Simulation summary

Compound & Space group & Case & measured & Theory & Remark & Result \\
\hline
tetragonal MoRu2Ti3 & #123 & - & - & r2SCAN+rVV10 & - & average volume per atom 14.7 Å^3/atom \\
rhombohedral SSeZn2 & #160 & - & - & optPBE-vdW & - & computed smallest valence-to-conduction band gap at the same k-point 1.280 eV \\
orthorhombic Al2GeSnSr3 & #44 & - & - & HSE06 & - & electronic density of states near the Fermi level (within about 0.2 eV) 0.248 states/eV per atom; Voigt–Reuss–Hill shear modulus 30.15 GPa; Hill Young's modulus E_H 72.50 GPa; Poisson's ratio (Voigt–Reuss–Hill average) 0.202; polycrystalline longitudinal sound velocity 4.496 km s⁻¹; aggregate shear-wave velocity V_S 2.747 km s⁻¹ \\
Au3Cu & I4/mmm & - & - & r2SCAN & - & lattice parameter along the a axis 4.002 Å; lattice parameter c 8.067 Å; ρ_calc 16.82 g/cc; nearest-neighbor distance averaged over all atoms 2.830 Å; minimum first-shell coordination distance d_min of Au 2.830 Å; maximum first-shell Au–neighbour separation r_max 2.841 Å \\
Rb5AgO2Te & P4/mmm & - & - & r2SCAN & - & electron effective mass m* 0.60 m0 \\
monoclinic HN2Sr2 & #15 & - & - & MVS & - & electronic density of states near the Fermi level (within about 0.2 eV) 0.349 states/eV per atom \\
monoclinic Ga2HgSe2Te2 & #5 & - & - & r2SCAN+rVV10 & - & electron effective mass m* 0.18 m0 \\
tetragonal MgRu2Sc3 & #123 & - & - & r2SCAN & - & average volume per atom 18.9 Å^3/atom \\
monoclinic AlTe3Y & #11 & - & - & HSE06 & - & electron effective mass m* 0.40 m0 \\
tetragonal Hf2WZr & #123 & in the ZrTi2W lattice & - & PBEsol & - & nearest-neighbor distance averaged over all atoms 2.790 Å; Hf-site bond length averaged over the 13 nearest neighbours 2.969 Å \\
VMo & Pm-3m & - & - & BEEF-vdW & - & electronic density of states near the Fermi level (within about 0.2 eV) 0.715 states/eV per atom; ⟨v_F⟩ 6.440 10⁵ m/s; Voigt–Reuss–Hill shear modulus 71.19 GPa; Hill Young's modulus E_H 192.9 GPa; elastic stiffness constant C11 372.2 GPa; elastic stiffness constant C12 146.5 GPa \\
orthorhombic AlCuSTe & #24 & - & - & SCAN & doubtful: it includes the strain energy of another functional's geometry & E_form -0.61 eV/atom \\
rhombohedral AgBa2FO2 & #166 & - & - & LDA+U & - & average volume per atom 21.2 Å^3/atom \\
cubic GaSiZr6 & #200 & - & - & LDA & - & electronic density of states near the Fermi level (within about 0.2 eV) 1.242 states/eV per atom \\
Mg2CdZnO4 & P4mm & -4.5% biaxial strain in the (001) plane & - & PBEsol & - & strain energy per atom 15.47 meV/atom; mean biaxial stress (tension positive) -3.705 GPa \\
orthorhombic AsBIn3P3 & #38 & - & - & r2SCANh & - & computed smallest valence-to-conduction band gap at the same k-point 0.821 eV \\
cubic CdTe & - & +4.5% [110] uniaxial strain & unstrained CdTe (cubic, F-43m): density 5.85 g/cm³ & r2SCAN & - & ρ_calc 5.583 g/cc; nearest-neighbor distance averaged over all atoms 2.842 Å; minimum first-shell coordination distance d_min of Cd 2.842 Å; maximum first-shell Cd–neighbour separation r_max 2.867 Å; strain averaged over the two transverse directions -1.555 % \\
kesterite-type Ag2GeS4Zn & - & in the Ag2ZnSiS4 lattice & unstrained Ag2GeS4Zn (tetragonal, I-42m): band gap 2.5 eV & DD-r2SCANH & - & computed band-gap energy 2.55 eV \\
orthorhombic AlN3Sc2 & #71 & at p = 10 GPa & - & PBEsol0 & - & average volume per atom 9.8 Å^3/atom \\
rhombohedral InO2Rb & #160 & - & - & r2SCAN & - & ρ_calc 6.162 g/cc; nearest-neighbor distance averaged over all atoms 2.380 Å; lattice parameter along the a axis 3.336 Å; lattice parameter c 19.48 Å; Rb-site bond length averaged over the 6 nearest neighbours 2.858 Å \\
rhombohedral GePd & #166 & - & - & r2SCAN & - & electronic density of states near the Fermi level (within about 0.2 eV) 0.396 states/eV per atom; ⟨v_F⟩ 9.263 10⁵ m/s; Drude plasma energy ħω_p averaged over directions 7.467 eV; in-plane Drude plasma frequency 7.686 eV; Drude plasma energy ħω_p along the c axis 7.009 eV; direction-averaged ρλ 8.865 10⁻¹⁶ Ω m² \\
triclinic As4HgSr4Zn3 & #1 & - & - & HSE06 & - & direction-averaged hole mass m_h (harmonic mean) 0.708 m0 \\
orthorhombic Pb3SSe2SnTe & #25 & - & - & PET-OMat-S (machine-learned potential) & - & average volume per atom 30.5 Å^3/atom \\
tetragonal As2HfNiSr & #119 & - & - & SCAN+rVV10 & doubtful: the gap is so narrow that the bands may be crossed or inverted & computed smallest valence-to-conduction band gap at the same k-point 0.088 eV \\
tetragonal BaMoO8SrW & #82 & - & - & PBEsol & - & computed band-gap energy 4.05 eV \\
rhombohedral Cd3S4SeZn2 & #160 & - & - & LDA & - & electron effective mass m* 0.12 m0 \\
cubic Mg4Se3Te & #221 & (111) plane strained biaxially by -2% & - & r2SCAN & without LO-TO splitting & highest Γ-point phonon frequency 288 1/cm \\
monoclinic Ag2Ba2Lu2S5Se & #8 & - & - & MACE-MPA-0 (machine-learned potential) & - & E_form -1.58 eV/atom \\
monoclinic BaBrClH & #6 & at p = 4 GPa & - & PBEsol & without LO-TO splitting & highest Γ-point phonon frequency 4122 1/cm \\
hexagonal NRu2 & #194 & - & - & PBEsol & - & average volume per atom 10.8 Å^3/atom \\
orthorhombic AgNaSe & #67 & in the NaAgS lattice & - & PBEsol & - & nearest-neighbor distance averaged over all atoms 2.515 Å; Se-site bond length averaged over the 2 nearest neighbours 2.409 Å \\
trigonal Pb2SrTe3 & #164 & - & - & r2SCAN & - & direction-averaged hole mass m_h (harmonic mean) 0.268 m0 \\